Simulation summary

With r²SCAN, we obtain for Hf2ZrVZn2Ga2 [C222] a theoretical density of 9.434 g/cc, a mean nearest-neighbour distance of 2.809 Å, a lattice parameter along the a axis of 5.826 Å, a unit-cell parameter b of 7.856 Å, a cell parameter along the c axis of 5.918 Å and an avg. distance from Zr to its 12 NNs of 2.919 Å.